Task: estimate the PBEsol result for Pb<sub>3</sub>Si<sub>5</sub> (Pmm2) (-0.5% uniaxial strain along [100]).
Answer: volume 26.5 Å^3/atom

Q: What does r2SCAN give for Pb<sub>3</sub>CdSn<sub>2</sub>S<sub>6</sub> (Cmmm)?
A: The formation enthalpy is -0.57 eV/atom.

Q: What does WC give for D022 TiAl<sub>3</sub>?
A: The DOS within ~0.2 eV of E<sub>F</sub> is 0.447 states/eV per atom and the mean Fermi velocity ⟨v<sub>F</sub>⟩ is 4.540 10⁵ m/s.

Q: What does PBEsol give for ordered Si<sub>0.5</sub>Sn<sub>0.5</sub> (P-6m2)?
A: The VRH shear modulus G is 36.74 GPa, the Young's modulus (Voigt–Reuss–Hill average) is 91.93 GPa, the C<sub>11</sub> is 118.2 GPa, the C<sub>12</sub> is 37.93 GPa, the C<sub>13</sub> is 25.83 GPa and the C<sub>33</sub> is 138.4 GPa.

Task: estimate the optB88-vdW result for RbPbI2Br (Pmmm) (at 3 GPa).
Answer: average electron effective mass 0.31 m0

Q: What does PET-OMat-S (machine-learned potential) give for V2MnCoAs2 (R3m)?
A: The volume is 14.1 Å^3/atom.

Q: What does PET-OMat-S (machine-learned potential) give for PbS2O5 (P21/c) (+2% biaxial strain in the (001) plane)?
A: The volume is 18.0 Å^3/atom.

Q: What does PBEsol give for β-Si<sub>3</sub>N<sub>4</sub> (P6<sub>3</sub>/m) (started as P63/m)?
A: The energy per atom referenced to the P31c structure is -0.28 meV atom⁻¹.

Q: What does r2SCAN give for KRbCd<sub>2</sub>O<sub>3</sub> (R-3m) (at 3 GPa)?
A: The volume is 22.7 Å^3/atom.

Task: estimate the PBE0@PBE result for Cd<sub>2</sub>HgZnSe<sub>4</sub> (P3m1).
Answer: calculated direct gap E<sub>g</sub>,dir 1.626 eV

Task: estimate the PET-MAD-S 1.6+D3(BJ) (machine-learned potential) result for ordered ZnS<sub>0.2</sub>Se<sub>0.8</sub> (R3m) (+1% biaxial strain in the (0001) plane).
Answer: volume 22.0 Å^3/atom

Task: estimate the r2SCAN result for WNi<sub>2</sub>Al (Fm-3m) (on the lattice of TiNi2Al).
Answer: DOS within ~0.2 eV of E<sub>F</sub> 0.581 states/eV per atom, mean Fermi velocity ⟨v<sub>F</sub>⟩ 4.292 10⁵ m/s and largest single-site spin moment (m<sub>max</sub>) 0.000 Bohr magnetons

Q: What does MACE-MPA-0 (machine-learned potential) give for CoRuCu (I4mm)?
A: The bulk modulus K is 184 GPa.

Q: What does PBE give for Sc<sub>3</sub>AlSi (Pm-3m) (remark: without LO-TO splitting)?
A: The highest optical phonon frequency at Γ is 469 cm⁻¹.

Q: What does PBE0@PBE give for Hg<sub>2</sub>ZnTe<sub>3</sub> (C2)?
A: The calculated direct gap E<sub>g</sub>,dir is 1.759 eV.

Task: estimate the revPBE result for Sr<sub>2</sub>Ta<sub>2</sub>O<sub>7</sub> (Fd-3m).
Answer: calculated direct gap E<sub>g</sub>,dir 1.520 eV
Experiment gives Sr2Ta2O7 (Cmcm) a band gap of 4.6 eV (powder).